DFT results

Within r2SCAN meta-GGA, InSnRbBr4Cl2 in C2, no. 5 (biaxial ε∥ = -0.8%, (001) plane) is found to have an energy relative to the unstrained cell of 0.366 meV/atom and a mean in-plane stress, positive in tension of -0.196 GPa.
Ca3SiO in Imma, no. 74 (biaxial ε∥ = +1%, (001) plane) was studied in r2SCAN meta-GGA, where its energy relative to the unstrained cell equals 1.888 meV/atom and its mean in-plane stress, positive in tension equals 1.438 GPa.
Within DFT (PBEsol), HfRhNiCu in Pmmm (+1.6% biaxial strain in the (001) plane) (remark: doubtful) is found to have an energy relative to the unstrained cell of 6.424 meV/atom.
chalcopyrite AgGaSe2 in I-42d (+2.4% uniaxial strain along [110]) was studied in r2SCAN meta-GGA, where its energy relative to the unstrained cell equals 2.275 meV/atom and its uniaxial stress, positive in tension equals 1.212 GPa.
Within r2SCAN meta-GGA, ordered Cd0.5Zn0.5S in P-4m2, no. 115 (+1.6% strain along the [001] axis, no transverse cell relaxation) is found to have an energy relative to the unstrained cell of 1.390 meV/atom and a uniaxial stress, positive in tension of 1.485 GPa.
Within EAM (force field), AgTiZr in I4mm, no. 107 (+1% axial strain in the [100] direction) is found to have an energy relative to the unstrained cell of 0.309 meV/atom and a uniaxial stress, positive in tension of 0.478 GPa.
Within Stillinger-Weber (force field), ordered Cd0.6Hg0.4Se in I-4m2, no. 119 (-1% axial strain in the [100] direction) is found to have an energy relative to the unstrained cell of 0.612 meV/atom and a uniaxial stress, positive in tension of -0.703 GPa.
Within HSE06 hybrid DFT, AlGa2AsSb2 in P3m1, no. 156 (+0.75% axial strain in the [0001] direction) is found to have an energy relative to the unstrained cell of 0.531 meV/atom and a uniaxial stress, positive in tension of 0.831 GPa.
Within SevenNet-l3i5 (machine-learned potential), GaCoMn2 in F-43m, no. 216 (biaxial ε∥ = +1.2%, (001) plane) is found to have an energy relative to the unstrained cell of 0.792 meV/atom and a mean in-plane stress, positive in tension of 0.849 GPa.
H4PbNCl3 in R3, no. 146 ([1-100]–[0001] shear strain: +1.12%) was studied in r2SCAN+SOC, where its energy relative to the unstrained cell equals 0.073 meV/atom and its shear stress equals 0.111 GPa.
zinc-blende Si0.5Ge0.5 (+2.25% axial strain in the [110] direction) was studied in Tersoff (force field), where its energy relative to the unstrained cell equals 4.857 meV/atom and its uniaxial stress, positive in tension equals 3.258 GPa.
Sn2Pb3S2Se3 in R3m, no. 160 (biaxial ε∥ = -1.5%, (11-20) plane) was studied in rMS-RPBEl, where its energy relative to the unstrained cell equals 2.994 meV/atom and its mean in-plane stress, positive in tension equals -1.281 GPa.
TlYSSe in P-6m2, no. 187 (-3.6% axial strain in the [0001] direction) was studied in WC, where its energy relative to the unstrained cell equals 7.358 meV/atom and its uniaxial stress, positive in tension equals -2.398 GPa.
Within SevenNet-0 (machine-learned potential), Ga2CdO4 in P-42m, no. 111 (biaxial ε∥ = +2.4%, (001) plane) is found to have an energy relative to the unstrained cell of 6.180 meV/atom and a mean in-plane stress, positive in tension of 2.757 GPa.
Cd2SiS4 in I-42m, no. 121 (+1% axial strain in the [100] direction) was studied in DFT (PBEsol), where its energy relative to the unstrained cell equals 0.220 meV/atom and its uniaxial stress, positive in tension equals 0.297 GPa.
Pb2SeTe in R-3m (+3% biaxial strain in the (0001) plane) was studied in HISS+SOC, where its energy relative to the unstrained cell equals 12.03 meV/atom and its mean in-plane stress, positive in tension equals 1.922 GPa.